Simulation summary

Formula & Symmetry & Method & Bulk modulus [GPa] \\
\hline
Hf$_2$TaNbC$_4$ & C2/m & SevenNet-l3i5 (machine-learned potential) & 277 \\